[PBEsol+D3(BJ)] Rb₄HCl₃ (No. 65), under an applied pressure of 8 GPa: calculated band gap = 3.86 eV
[EAM (force field)] CoFe₄Zr (No. 160): volume = 12.6 Å³/atom
[r²SCAN+D3(BJ)] Zr₂HfS₂Se₄ (No. 156), +1.5% equibiaxial strain in (0001): lattice constant a = 3.791 Å, lattice constant c = 18.11 Å, density = 5.461 g/cm³, mean distance to the nearest neighbour = 2.638 Å, shortest distance from Hf to its first shell of neighbours = 2.563 Å, longest distance from Hf to its first shell of neighbours = 2.690 Å
[DFT-r2SCAN] Sr₂CsO₆I (No. 146): elastic constant C44 = 20.20 GPa, Poisson's ratio (Hill average) = 0.345, longitudinal speed of sound in a polycrystal = 4.353 km/s, transverse speed of sound in a polycrystal = 2.116 km/s, elastic Debye temperature = 270.0 K
[DFT-HSE06] ZrRuFePb (F-43m): longitudinal speed of sound in a polycrystal = 5.317 km/s, transverse speed of sound in a polycrystal = 3.032 km/s, elastic Debye temperature = 395.2 K
[DFT (LDA)] CaCl₂ (calcium chloride) (No. 166): calculated band gap = 4.98 eV; vs measured: CaCl2 (Pnnm): band gap 10.5 eV (single crystal, XPS and quantum yield)
[HLE16] SrSiO₃ (strontium metasilicate) (No. 221), under an applied pressure of 10 GPa: calculated band gap = 3.53 eV
[TPSS] MgTiZn2 (Fm-3m): volume = 15.6 Å³/atom
[PET-OMat-S (machine-learned potential)] Cu₂VYTe₄ (No. 10): energy of formation = -0.49 eV/atom
[DFT-r2SCAN] Sn₂Al₃PtCa₃ (No. 189): lattice constant a = 7.277 Å, lattice constant c = 4.419 Å, density = 5.192 g/cm³, mean distance to the nearest neighbour = 2.857 Å
[DFT-r2SCAN] Ti7Al (P4/mmm): volume = 17.0 Å³/atom
[CAM-B3LYP] Bi₃O₄Cl (No. 123), constrained to the Bi₃O₄Br lattice: calculated smallest direct gap = 5.416 eV
[DFT-r2SCAN] In₂Cu₂STe₃ (No. 5): calculated band gap = 0.40 eV
[DFT-PBEsol] NbTaHf (No. 156): phonon-limited resistivity at 300 K = 51.6 μΩ cm
[WC] TaSiP (No. 129): volume = 14.9 Å³/atom
[DFT-HSE06] Pt₄LaIn (No. 216) (remark: doubtful: it includes the strain energy of another functional's geometry): energy of formation = -0.97 eV/atom
[DFT (LDA)] Al₅PtZn (No. 123): volume = 16.3 Å³/atom
[DFT-HSE06] Zn₃Co₆Si₂Ge (No. 65): lowest optical phonon at the zone centre (negative if imaginary) = 144.3 cm⁻¹
[EAM (force field)] AuNi₂ (No. 139): elastic constant C44 = 78.75 GPa, Poisson's ratio (Hill average) = 0.405, longitudinal speed of sound in a polycrystal = 3.540 km/s, transverse speed of sound in a polycrystal = 1.412 km/s, elastic Debye temperature = 202.4 K
[DFT-r2SCAN] Ca2GaSbO6 (C2/m) (remark: doubtful): hole mass (harmonic mean over directions) = 1.677 m_e
[DFT-r2SCAN] Zr2RuCo3 (R-3m) (remark: doubtful: the cells may be in different spin or electronic states, so their differences needn't come from the stated change): volume = 14.1 Å³/atom
[DFT-r2SCAN] Ag₂SrBaP₂ (No. 164) (remark: without LO-TO splitting): top optical phonon = 227 cm-1
[HISS+SOC] SnV2O6 (C2/c), on the lattice of SnNb2O6: calculated band gap = 2.02 eV
[DFT-HSE06] ordered Sn₀.₂₅Si₀.₇₅ (No. 44), uniaxially strained by +0.8% along [001]: volume = 23.4 Å³/atom